Relaxed structures from a DFT study of these cases:
- C on Si's site with added F near the interface of SiO2 on the polar faces of 4H-SiC
- C on Si's site near the interface of SiO2 on the polar faces of 4H-SiC

They can include metastable forms and reference structures, such as a clean host or a free molecule. Learned potentials proposed many of the starting structures, and made any amorphous part.

A periodic cell (C92FH8O63Si119, net moment 1 μB), relaxed in r2SCAN:
283
Lattice="11.0972 0 0 -0.4268 11.089 0 -0.8096 0.6209 25.9901" pbc="T T T"
C 4.046 4.586 0.513
C 4.918 1.578 0.64
C 3.163 7.569 0.64
C 7.952 0.984 0.724
C 1.884 2.316 0.734
C 0.962 5.246 0.721
C 6.149 6.809 0.706
C 8.268 8.972 0.699
C 10.845 0.049 0.753
C 10.006 2.992 0.764
C 7.013 3.833 0.759
C 9.173 6.011 0.803
C 0.177 8.231 0.805
C 5.297 9.758 0.785
C 2.311 10.492 0.761
Si 3.616 2.842 1.228
Si 2.738 5.803 1.185
Si 6.582 2.117 1.33
Si 0.605 3.513 1.349
Si 5.726 5.077 1.296
Si 4.871 8.03 1.345
Si 7.026 10.262 1.272
Si 1.455 0.599 1.369
Si 8.72 4.258 1.361
Si -0.236 6.529 1.431
Si 7.846 7.266 1.353
Si 1.886 8.753 1.361
Si 9.976 9.439 1.377
Si 4.025 10.984 1.36
Si 9.627 1.303 1.474
C 2.727 5.795 3.147
C 1.467 0.604 3.249
C 6.578 2.09 3.214
C 3.613 2.843 3.154
C 0.624 3.533 3.218
C 8.714 4.29 3.227
C 5.715 5.063 3.198
C 7.868 7.264 3.239
C 4.871 8.018 3.232
C 7.026 10.248 3.198
C 4.026 10.976 3.241
C 9.597 1.319 3.307
C -0.243 6.506 3.283
C 1.891 8.733 3.26
C 9.995 9.455 3.263
Si 3.18 1.125 3.85
Si 8.287 2.559 3.849
Si 5.304 3.335 3.833
Si 2.332 4.069 3.812
Si 10.44 4.754 3.821
Si 4.428 6.29 3.838
Si 6.163 0.372 3.856
Si 0.206 1.829 3.893
Si 7.432 5.54 3.852
Si 1.45 7.003 3.907
Si 9.571 7.737 3.904
Si 6.588 8.507 3.861
Si 3.595 9.249 3.878
Si 0.613 9.968 3.884
Si 8.721 10.686 3.894
C 8.283 2.536 5.717
C 5.314 3.344 5.735
C 2.335 4.075 5.721
C 10.426 4.693 5.651
C 4.419 6.304 5.744
C 6.168 0.368 5.75
C 3.187 1.134 5.755
C 0.2 1.819 5.766
C 7.449 5.539 5.751
C 1.378 6.994 5.85
C 9.562 7.745 5.802
C 6.589 8.502 5.781
C 3.59 9.256 5.773
C 0.617 9.984 5.78
C 8.725 10.685 5.777
Si 0.642 3.541 6.34
Si 8.732 4.246 6.287
Si 1.49 0.624 6.4
Si 9.579 1.331 6.362
Si 6.588 2.098 6.36
Si 3.616 2.862 6.377
Si 5.722 5.085 6.359
Si 2.71 5.8 6.411
Si 10.653 6.349 6.424
Si 7.874 7.263 6.437
Si 4.87 8.026 6.389
Si 1.883 8.758 6.42
Si 10.019 9.477 6.406
Si 7.015 10.232 6.405
Si 4.04 10.993 6.391
C 8.932 4.319 8.121
C 9.588 1.345 8.237
C 6.65 2.179 8.242
C 0.682 3.508 8.215
C 5.739 5.138 8.241
C 9.906 5.622 8.227
C 1.515 0.667 8.295
C 3.648 2.894 8.277
C 2.658 5.828 8.301
C 4.889 8.065 8.284
C 2.007 8.932 8.309
C 10.035 9.561 8.297
C 7.027 10.284 8.296
C 4.104 11.078 8.288
C 7.941 7.319 8.361
F 0.412 7.155 8.475
Si 10.084 3.033 8.809
Si 7.084 3.935 8.797
Si -0.213 0.212 8.912
Si 7.891 0.928 8.909
Si 4.946 1.708 8.932
Si 1.957 2.387 8.915
Si 4.011 4.63 8.912
Si 0.821 5.224 8.902
Si 6.177 6.851 8.918
Si 3.173 7.576 8.93
Si 8.32 9.078 8.942
Si 5.324 9.799 8.932
Si 2.425 10.61 8.93
C 9.083 6.552 9.044
Si 0.337 8.665 9.046
C 9.112 6.271 10.534
C 10.053 3.139 10.674
C 7.002 3.914 10.651
C 7.886 0.972 10.821
C 1.919 2.458 10.826
C 4.033 4.654 10.819
C 0.998 5.389 10.797
C 6.15 6.883 10.807
C 3.179 7.614 10.837
C 0.214 8.417 10.849
C 8.303 9.121 10.827
C 5.315 9.828 10.839
C 2.356 10.593 10.823
C -0.655 11.336 10.807
C 4.904 1.708 10.863
Si 8.751 4.451 11.011
Si 1.487 0.734 11.426
Si 9.59 1.486 11.447
Si 6.627 2.231 11.431
Si 0.595 3.664 11.447
Si 5.772 5.14 11.379
Si 2.741 5.884 11.434
Si -0.283 6.647 11.358
Si 7.857 7.382 11.405
Si 10.007 9.63 11.447
Si 3.611 2.95 11.499
Si 4.891 8.108 11.479
Si 1.929 8.875 11.465
Si 7.021 10.342 11.456
Si 4.046 11.062 11.495
C 8.763 4.449 12.754
C 1.483 0.738 13.284
C 5.819 5.135 13.261
C 2.774 5.91 13.347
C -0.292 6.614 13.268
C 7.899 7.341 13.293
C 1.891 8.865 13.328
C 10.016 9.636 13.303
C 7.023 10.345 13.345
C 9.588 1.522 13.428
C 6.636 2.248 13.365
C 0.567 3.684 13.402
C 4.917 8.111 13.423
C 4.032 11.046 13.417
C 3.591 2.976 13.466
Si 8.37 2.967 13.827
Si 10.203 4.868 13.817
Si 7.643 5.505 13.768
Si 4.552 6.349 13.919
Si 1.419 7.13 13.889
Si 9.594 7.885 13.858
Si 0.624 10.111 13.915
Si 6.181 0.501 13.969
Si 3.171 1.209 13.98
Si 0.228 1.937 14.004
Si 5.359 3.471 13.959
Si 2.249 4.25 14.04
Si 6.659 8.59 13.981
Si 8.725 10.852 13.956
Si 3.568 9.28 14.061
C 8.724 4.472 15.095
H 1.237 7.176 15.336
O 4.783 6.203 15.55
O 9.539 8.007 15.49
O 6.066 0.514 15.584
O 2.96 1.091 15.614
O 5.526 3.672 15.594
O 6.99 8.623 15.613
O 0.675 10.274 15.56
O 8.728 10.587 15.589
O 0.43 1.721 15.668
O 1.992 4.527 15.658
O 3.338 9.005 15.677
Si 8.489 9.069 16.149
Si 1.534 0.609 16.245
H 8.697 4.492 16.182
Si 5.187 4.957 16.521
H 10.39 1.789 17.108
Si 2.398 5.175 17.098
O 2.438 6.793 17.092
Si 3.078 8.288 17.126
Si 6.222 0.791 17.153
O 7.441 1.831 17.336
O 3.879 4.609 17.406
O 6.275 5.327 17.652
O 8.764 9.004 17.715
O 1.649 0.463 17.846
O 4.88 1.478 17.764
O 4.54 8.206 17.799
O 6.085 10.435 17.845
O 10.008 1.552 17.964
O 2.088 9.146 18.078
O 1.502 4.622 18.327
Si 8.603 2.184 18.402
O 8.729 3.806 18.527
Si 5.583 9.104 18.63
O 8.955 6.517 18.7
Si 8.395 8.023 18.942
O 6.782 8.102 19.041
Si 1.477 10.366 18.954
Si 4.554 2.252 19.155
Si 5.882 5.08 19.249
O 2.99 2.637 19.275
O 5.489 3.523 19.405
Si 8.704 5.113 19.488
Si 1.879 3.737 19.65
H 4.83 5.973 19.723
O 0.068 10.046 19.67
O 8.155 1.472 19.789
O 4.862 9.608 19.969
O 7.226 5.271 20.133
O 0.519 3.033 20.184
O 2.508 10.708 20.177
O 4.963 1.212 20.316
O 9.044 8.618 20.282
O 9.797 4.902 20.653
Si 4.061 10.805 20.676
Si -1.004 9.714 20.833
O 2.434 4.676 20.879
Si 8.669 1.187 21.29
Si -0.521 3.629 21.291
O 9.26 11.011 21.328
O 9.519 2.502 21.727
O 1.047 6.713 21.757
O -0.244 9.027 22.09
O 7.355 0.941 22.227
Si 1.651 5.264 22.179
O 4.522 10.68 22.224
O 0.411 4.231 22.496
Si 0.175 7.632 22.767
Si 5.63 11.516 23.079
O 9.952 6.772 23.199
O 2.528 5.522 23.514
O 5.228 1.558 23.851
O 8.838 4.413 24.089
O 1.112 7.892 24.068
O 4.036 3.655 24.217
O 9.765 1.971 24.303
O 5.077 5.929 24.323
O 3.919 8.111 24.277
O 6.658 8.2 24.28
O 2.398 10.059 24.341
O 8.702 10.315 24.327
O 6.159 10.614 24.298
O -0.003 11.169 24.332
O 2.613 1.514 24.36
Si 9.585 5.838 24.462
Si 3.659 5.141 24.615
Si 4.052 2.16 24.751
Si 5.311 7.457 24.828
Si 2.43 8.505 24.78
Si 7.305 9.621 24.834
Si 1.495 11.252 24.907
Si 9.628 11.564 24.879
Si 8.798 3.067 25.029
O 7.448 2.079 25.312
O -0.097 5.629 25.275
O 8.539 6.721 25.345
H 1.009 2.934 25.628
H 6.22 4.445 25.654
H -0.641 8.812 25.7
H 4.456 10.385 25.682

A periodic cell (C92FH8O63Si119, net moment 1 μB), relaxed in r2SCAN:
283
Lattice="11.0972 0 0 -0.4268 11.089 0 -0.8096 0.6209 25.9901" pbc="T T T"
C 4.029 4.677 0.514
C 3.132 7.663 0.625
C 10.819 0.168 0.746
C 7.928 1.088 0.73
C 4.905 1.671 0.652
C 0.937 5.342 0.728
C 6.12 6.906 0.688
C 8.244 9.074 0.687
C 1.855 2.428 0.763
C 9.981 3.1 0.781
C 7.001 3.935 0.783
C 9.15 6.113 0.803
C 0.149 8.332 0.793
C 5.266 9.855 0.773
C 2.281 10.597 0.762
Si 3.597 2.938 1.237
Si 2.716 5.895 1.181
Si 5.707 5.175 1.297
Si 7.814 7.366 1.329
Si 4.838 8.125 1.323
Si 1.858 8.852 1.35
Si 9.952 9.556 1.349
Si 6.998 10.368 1.251
Si 1.426 0.707 1.375
Si 6.567 2.22 1.354
Si 0.572 3.624 1.39
Si 8.707 4.365 1.391
Si -0.259 6.628 1.428
Si 3.999 11.079 1.363
Si 9.6 1.416 1.49
C 6.568 2.199 3.243
C 3.592 2.939 3.167
C 5.697 5.158 3.199
C 2.705 5.888 3.151
C 7.828 7.371 3.202
C 4.832 8.112 3.204
C 1.86 8.832 3.246
C 9.967 9.594 3.217
C 6.997 10.366 3.169
C 3.998 11.07 3.242
C 1.436 0.716 3.257
C 9.569 1.448 3.329
C 0.585 3.66 3.274
C 8.707 4.407 3.267
C -0.269 6.618 3.281
Si 5.283 3.432 3.845
Si 2.312 4.164 3.83
Si 7.413 5.647 3.85
Si 4.412 6.383 3.828
Si 9.536 7.883 3.817
Si 6.543 8.628 3.802
Si 6.135 0.475 3.856
Si 3.155 1.218 3.856
Si 0.179 1.943 3.925
Si 8.27 2.693 3.909
Si 10.409 4.897 3.91
Si 1.427 7.103 3.902
Si 3.561 9.338 3.871
Si 0.584 10.072 3.871
Si 8.688 10.81 3.877
C 9.495 7.944 5.644
C 6.13 0.464 5.749
C 5.299 3.423 5.747
C 2.328 4.148 5.744
C 7.432 5.666 5.747
C 4.419 6.376 5.734
C 6.521 8.64 5.689
C 3.164 1.204 5.76
C 0.18 1.945 5.803
C 8.273 2.702 5.806
C 10.405 4.894 5.807
C 1.361 7.076 5.845
C 3.55 9.319 5.768
C 0.588 10.073 5.764
C 8.679 10.834 5.757
Si 7.817 7.442 6.274
Si 1.464 0.701 6.399
Si 9.557 1.457 6.397
Si 6.567 2.177 6.388
Si 3.61 2.916 6.393
Si 0.632 3.672 6.397
Si 8.712 4.432 6.443
Si 5.73 5.15 6.359
Si 2.73 5.857 6.408
Si 10.573 6.664 6.418
Si 4.852 8.101 6.362
Si 1.839 8.805 6.413
Si 9.964 9.621 6.36
Si 6.978 10.334 6.378
Si 4.003 11.041 6.39
C 8.025 7.5 8.106
C 5.844 5.12 8.24
C 9.553 6.917 8.204
C 9.977 9.681 8.243
C 1.498 0.667 8.29
C 9.586 1.442 8.269
C 6.599 2.148 8.271
C 3.667 2.876 8.298
C 0.708 3.595 8.284
C 2.934 5.766 8.303
C 4.938 8.06 8.256
C 1.817 8.733 8.293
C 6.986 10.347 8.273
C 4.015 10.998 8.288
C 8.824 4.429 8.365
F 0.602 6.368 8.472
Si -0.225 0.235 8.907
Si 7.886 0.95 8.921
Si 4.907 1.625 8.947
Si 1.974 2.35 8.938
Si 10.093 3.116 8.895
Si 7.061 3.861 8.87
Si 4.187 4.579 8.932
Si 6.306 6.841 8.85
Si 3.214 7.532 8.917
Si -0.068 8.288 8.883
Si 8.294 9.161 8.86
Si 5.314 9.786 8.912
Si 2.303 10.47 8.913
C 9.313 5.731 9.039
Si 1.392 5.096 9.062
C 9.213 5.949 10.536
C 7.016 3.798 10.717
C 7.908 0.896 10.834
C 1.957 2.36 10.849
C 10.109 3.038 10.751
C 4.108 4.569 10.845
C 6.219 6.797 10.752
C 3.223 7.523 10.824
C 0.173 8.224 10.761
C 8.321 9.023 10.758
C 5.332 9.754 10.818
C 2.339 10.474 10.802
C -0.638 11.24 10.802
C 4.909 1.604 10.878
C 1.147 5.253 10.88
Si 8.767 4.264 11.135
Si 7.945 7.244 11.305
Si 1.502 0.628 11.422
Si 5.832 5.064 11.405
Si -0.227 6.473 11.353
Si 4.943 8.024 11.444
Si 1.9 8.743 11.393
Si 10.03 9.504 11.387
Si 7.045 10.246 11.432
Si 9.621 1.377 11.474
Si 6.63 2.119 11.471
Si 3.65 2.86 11.519
Si 0.653 3.549 11.514
Si 2.843 5.801 11.499
Si 4.039 10.952 11.479
C 8.777 4.29 12.853
C 7.957 7.223 13.226
C 1.507 0.634 13.279
C 5.86 5.05 13.288
C -0.253 6.475 13.264
C 1.897 8.745 13.277
C 10.047 9.518 13.257
C 7.052 10.239 13.322
C 6.649 2.134 13.407
C 0.605 3.574 13.45
C 2.832 5.816 13.394
C 4.957 8.011 13.391
C 4.045 10.933 13.401
C 9.614 1.408 13.453
C 3.622 2.878 13.482
Si 7.679 5.406 13.805
Si 9.636 7.767 13.82
Si 8.387 2.837 13.912
Si 10.233 4.748 13.872
Si 4.6 6.266 13.945
Si 1.446 7.024 13.888
Si 6.707 8.477 13.928
Si 0.647 9.998 13.888
Si 8.758 10.731 13.934
Si 6.195 0.379 13.972
Si 3.196 1.101 13.974
Si 0.255 1.823 14.019
Si 5.385 3.378 13.983
Si 3.583 9.166 14.019
Si 2.289 4.149 14.072
C 8.757 4.384 15.173
H 1.251 7.094 15.333
O 9.578 7.887 15.455
O 0.702 10.162 15.537
O 6.072 0.374 15.588
O 2.989 0.978 15.605
O 5.541 3.599 15.615
O 4.837 6.142 15.575
O 7.032 8.488 15.563
O 3.345 8.889 15.638
O 8.762 10.46 15.563
O 0.455 1.607 15.678
O 2.031 4.429 15.686
Si 8.521 8.941 16.114
Si 1.563 0.494 16.231
H 8.738 4.437 16.258
Si 5.22 4.889 16.542
Si 6.237 0.711 17.146
H 10.427 1.695 17.128
Si 2.427 5.098 17.118
O 2.459 6.713 17.091
Si 3.094 8.21 17.108
O 7.468 1.746 17.295
O 3.913 4.548 17.433
O 4.904 1.431 17.743
O 6.308 5.253 17.675
O 8.774 8.899 17.683
O 4.553 8.154 17.788
O 1.252 11.47 17.832
O 6.094 10.375 17.88
O 10.023 1.48 17.98
O 2.099 9.068 18.058
O 1.525 4.553 18.345
Si 8.611 2.119 18.38
O 8.738 3.741 18.505
Si 5.592 9.033 18.645
O 8.965 6.442 18.689
Si 8.405 7.946 18.93
Si 1.491 10.286 18.941
O 6.793 8.028 19.041
Si 4.578 2.183 19.147
O 3.019 2.581 19.297
Si 5.91 5.003 19.269
O 5.52 3.445 19.42
Si 8.723 5.04 19.477
O 0.067 9.997 19.637
Si 1.904 3.678 19.673
H 4.858 5.895 19.746
O 8.132 1.438 19.769
O 4.87 9.511 19.997
O 7.257 5.193 20.148
O 0.554 2.959 20.211
O 2.517 10.622 20.17
O 4.985 1.119 20.283
O 9.062 8.556 20.26
O 9.831 4.837 20.627
Si 4.068 10.726 20.675
Si 10.087 9.679 20.8
O 2.436 4.641 20.895
Si 8.65 1.151 21.267
Si -0.503 3.571 21.293
O 9.226 10.962 21.283
O 9.524 2.449 21.711
O 1.034 6.692 21.75
O -0.231 9.035 22.065
O 7.333 0.935 22.206
Si 1.638 5.244 22.181
O 4.513 10.653 22.231
O 0.406 4.202 22.501
Si 0.183 7.644 22.749
Si 5.597 11.545 23.064
O 9.945 6.816 23.191
O 2.505 5.522 23.519
O 5.178 1.597 23.803
O 1.124 7.929 24.041
O 8.796 4.505 24.094
O 4.107 3.738 24.244
O 9.723 2.084 24.306
O 5.049 6.033 24.308
O 3.901 8.226 24.264
O 6.644 8.292 24.27
O 2.338 10.149 24.332
O 8.68 10.425 24.323
O 6.132 10.704 24.322
O -0.032 11.296 24.324
O 2.597 1.623 24.377
Si 9.562 5.916 24.469
Si 3.656 5.211 24.618
Si 4.056 2.236 24.753
Si 5.287 7.558 24.813
Si 2.405 8.595 24.765
Si 7.29 9.714 24.83
Si 1.464 11.36 24.907
Si 9.6 11.681 24.876
Si 8.761 3.171 25.043
O 7.403 2.199 25.323
O -0.123 5.701 25.287
O 8.522 6.81 25.345
H 0.961 3.067 25.658
H 6.225 4.542 25.678
H -0.667 8.899 25.688
H 4.415 10.487 25.671

A periodic cell (C92FH8O63Si119, net moment 1 μB), relaxed in r2SCAN:
283
Lattice="11.0972 0 0 -0.4268 11.089 0 -0.8096 0.6209 25.9901" pbc="T T T"
C 4.043 4.62 0.474
C 4.91 1.624 0.628
C 3.151 7.618 0.598
C 10.83 0.108 0.736
C 7.938 1.032 0.723
C 1.868 2.37 0.728
C 7.002 3.876 0.748
C 0.95 5.291 0.688
C 6.129 6.854 0.675
C 8.254 9.021 0.682
C 2.299 10.562 0.722
C 9.99 3.04 0.756
C 9.155 6.057 0.776
C 0.16 8.285 0.766
C 5.28 9.807 0.771
Si 2.739 5.837 1.122
Si 3.605 2.887 1.213
Si 6.57 2.163 1.334
Si 0.587 3.565 1.341
Si 8.707 4.304 1.346
Si 5.711 5.119 1.27
Si 7.823 7.312 1.317
Si 4.851 8.075 1.317
Si 1.876 8.823 1.294
Si 9.961 9.498 1.345
Si 7.01 10.311 1.258
Si 4.01 11.035 1.346
Si 1.439 0.654 1.357
Si -0.251 6.577 1.388
Si 9.611 1.357 1.476
C 3.593 2.885 3.146
C 2.74 5.819 3.062
C 1.444 0.658 3.243
C 6.566 2.137 3.222
C 0.6 3.587 3.218
C 8.698 4.339 3.216
C 5.697 5.097 3.172
C -0.244 6.562 3.248
C 7.838 7.306 3.195
C 4.847 8.059 3.206
C 1.886 8.818 3.171
C 9.976 9.523 3.224
C 7.009 10.299 3.183
C 4.009 11.026 3.231
C 9.578 1.378 3.315
Si 1.521 7.077 3.734
Si 3.158 1.167 3.849
Si 5.28 3.373 3.831
Si 2.314 4.116 3.796
Si 10.411 4.8 3.809
Si 7.403 5.579 3.819
Si 4.418 6.325 3.809
Si 9.533 7.815 3.816
Si 6.56 8.557 3.826
Si 6.144 0.415 3.857
Si 0.187 1.884 3.909
Si 8.269 2.619 3.873
Si 3.576 9.297 3.856
Si 0.595 10.015 3.859
Si 8.701 10.742 3.891
C 1.528 7.081 5.575
C 5.277 3.363 5.734
C 2.307 4.117 5.719
C 10.405 4.818 5.681
C 7.396 5.577 5.702
C 4.409 6.323 5.726
C 9.545 7.805 5.699
C 6.562 8.54 5.731
C 6.143 0.398 5.754
C 3.153 1.16 5.756
C 0.173 1.896 5.792
C 8.268 2.625 5.758
C 3.567 9.287 5.765
C 0.592 10.015 5.763
C 8.703 10.738 5.78
Si -0.215 6.57 5.931
Si 8.689 4.372 6.336
Si 7.842 7.285 6.336
Si 1.45 0.657 6.407
Si 9.549 1.392 6.386
Si 6.556 2.125 6.375
Si 3.575 2.882 6.386
Si 0.607 3.636 6.38
Si 5.685 5.095 6.354
Si 2.702 5.837 6.382
Si 4.849 8.046 6.376
Si 1.857 8.766 6.392
Si 9.992 9.508 6.402
Si 6.99 10.251 6.396
Si 4.004 11.008 6.395
F 0.191 6.63 7.487
C 8.666 4.503 8.217
C 5.648 5.095 8.241
C 7.889 7.168 8.219
C 1.438 0.661 8.3
C 9.534 1.413 8.261
C 6.556 2.118 8.26
C 3.565 2.879 8.29
C 0.581 3.658 8.271
C 2.609 5.838 8.323
C 4.849 8.035 8.275
C 1.78 8.714 8.319
C 9.97 9.501 8.296
C 6.992 10.224 8.289
C 3.989 10.992 8.294
C 8.944 6.036 8.428
Si 6.951 3.878 8.836
Si 7.849 0.895 8.918
Si 4.846 1.642 8.943
Si 1.862 2.406 8.939
Si 9.985 3.158 8.856
Si 3.948 4.613 8.934
Si 6.143 6.792 8.89
Si 3.125 7.54 8.947
Si 8.284 8.963 8.908
Si 5.279 9.758 8.928
Si 2.269 10.477 8.932
Si -0.701 11.259 8.923
Si 0.836 5.34 9.12
Si -0.004 8.204 9.111
C 10.089 6.405 9.319
C 10.072 3.104 10.722
C 7.028 3.875 10.688
C 9.387 6.174 10.717
C 7.883 0.924 10.827
C 4.058 4.612 10.846
C 6.216 6.826 10.792
C 8.321 9.051 10.809
C 5.319 9.782 10.835
C 2.337 10.529 10.825
C -0.666 11.277 10.82
C 4.89 1.66 10.872
C 1.909 2.41 10.851
C 3.209 7.564 10.862
C 1.107 5.327 10.985
C 0.235 8.329 10.957
Si 8.801 4.409 11.09
Si 1.478 0.676 11.434
Si 6.624 2.182 11.447
Si 5.801 5.097 11.402
Si 7.964 7.305 11.385
Si 7.033 10.28 11.448
Si 9.592 1.436 11.461
Si 3.61 2.905 11.516
Si 0.619 3.61 11.529
Si 2.811 5.842 11.527
Si 4.933 8.056 11.481
Si 1.937 8.819 11.489
Si 10.025 9.561 11.471
Si 4.036 11.006 11.49
Si -0.152 6.581 11.616
C 8.778 4.386 12.828
C 1.49 0.682 13.296
C 5.842 5.09 13.287
C 7.944 7.281 13.304
C 10.027 9.579 13.335
C 7.04 10.291 13.34
C 9.595 1.469 13.445
C 6.639 2.192 13.382
C 2.827 5.87 13.434
C 4.952 8.061 13.429
C 1.92 8.811 13.361
C 4.041 10.993 13.417
C 3.601 2.927 13.483
C 0.58 3.621 13.472
C -0.229 6.546 13.478
Si 7.66 5.453 13.813
Si 8.37 2.903 13.873
Si 10.215 4.796 13.921
Si 9.62 7.833 13.931
Si 0.643 10.054 13.934
Si 6.19 0.443 13.973
Si 3.181 1.155 13.985
Si 0.237 1.874 14.032
Si 5.37 3.422 13.977
Si 4.595 6.308 13.965
Si 1.488 7.096 14.009
Si 6.691 8.537 13.978
Si 8.735 10.801 13.969
Si 2.271 4.2 14.088
Si 3.598 9.231 14.075
C 8.716 4.395 15.163
H 1.371 7.21 15.452
O 6.071 0.449 15.591
O 2.975 1.041 15.62
O 5.534 3.623 15.612
O 4.848 6.172 15.594
O 9.533 7.986 15.556
O 6.993 8.588 15.617
O 0.697 10.217 15.582
O 8.716 10.564 15.607
O 0.437 1.653 15.694
O 2.012 4.485 15.705
O 3.386 8.957 15.698
H 8.676 4.41 16.249
Si 8.474 9.053 16.179
Si 1.555 0.555 16.258
Si 5.221 4.908 16.549
H 10.412 1.731 17.121
Si 2.433 5.131 17.139
Si 3.115 8.249 17.149
Si 6.237 0.753 17.155
O 2.491 6.746 17.159
O 7.461 1.793 17.317
O 3.913 4.557 17.436
O 6.309 5.27 17.683
O 8.739 9.005 17.749
O 4.903 1.456 17.769
O 4.573 8.172 17.827
O 1.678 0.43 17.859
O 6.097 10.409 17.876
O 10.022 1.521 17.983
O 2.117 9.113 18.09
Si 8.612 2.157 18.392
O 1.523 4.577 18.356
O 8.74 3.779 18.519
O 8.962 6.495 18.698
Si 5.601 9.075 18.663
Si 8.402 7.998 18.963
Si 1.495 10.329 18.962
O 6.793 8.07 19.089
Si 4.578 2.216 19.169
O 3.015 2.599 19.303
Si 5.909 5.036 19.278
O 5.515 3.481 19.443
Si 8.724 5.086 19.48
Si 1.899 3.694 19.675
H 4.857 5.932 19.748
O 0.074 10.02 19.656
O 8.144 1.459 19.779
O 4.868 9.567 20
O 0.545 2.982 20.212
O 7.258 5.234 20.154
O 2.511 10.67 20.198
O 4.981 1.165 20.32
O 9.068 8.581 20.301
O 9.834 4.878 20.629
Si 4.064 10.768 20.692
Si -0.997 9.704 20.825
O 2.443 4.65 20.897
Si 8.664 1.174 21.276
Si -0.509 3.603 21.291
O 9.255 10.998 21.306
O 9.515 2.488 21.717
O 1.042 6.704 21.742
O -0.222 9.045 22.087
O 7.352 0.932 22.217
Si 1.643 5.256 22.176
O 4.518 10.662 22.243
O 0.405 4.223 22.501
Si 0.18 7.639 22.746
Si 5.621 11.529 23.07
O 9.945 6.795 23.173
O 2.517 5.529 23.509
O 5.218 1.58 23.823
O 1.119 7.903 24.045
O 8.801 4.453 24.075
O 4.088 3.696 24.197
O 3.917 8.178 24.239
O 2.612 1.579 24.332
O 9.736 2.025 24.289
O 5.07 5.985 24.291
O 6.656 8.248 24.26
O 2.363 10.109 24.305
O 8.696 10.364 24.315
O 6.15 10.661 24.314
O -0.018 11.245 24.304
Si 9.564 5.87 24.436
Si 3.669 5.172 24.59
Si 4.06 2.203 24.731
Si 2.424 8.556 24.742
Si 5.3 7.511 24.797
Si 7.301 9.667 24.822
Si 1.483 11.32 24.871
Si 9.614 11.623 24.862
Si 8.771 3.113 25.021
O 7.423 2.13 25.313
O -0.121 5.646 25.251
O 8.528 6.763 25.318
H 0.987 2.993 25.622
H 6.211 4.475 25.644
H -0.677 8.861 25.661
H 4.439 10.438 25.669
